Simulation summary

Task: estimate the r2SCAN molecular dynamics result for the recoil ejection of Si from the surface of adsorbate-free Si$_{0.5}$Ge$_{0.5}$(100) with p(2×2) dimer buckling (kick along the outward normal to the Si atom, which has 2 Si-Ge and 1 Si-Si bonds to the surface and lies 0.90 Å below the highest atom, 1.22 nm² cell at 0 K, one trajectory after a recoil of 6.718 eV).
Answer: magnetic moment within the Si's atomic spheres (at 88.49 fs) 0.52 μB, magnetic moment within the Si's atomic spheres (at 116.31 fs) 0.55 μB and magnetic moment within the Si's atomic spheres (at 156.06 fs) 0.56 μB

Q: What does PBEsol + dilute-defect thermodynamics give for a $\mathrm{Vac_{Al}}$ center in ScAl [Pm-3m] (remark: not checked against measurements)?
A: The effective formation energy at low temperature (stoichiometric crystal) is 1.00 eV.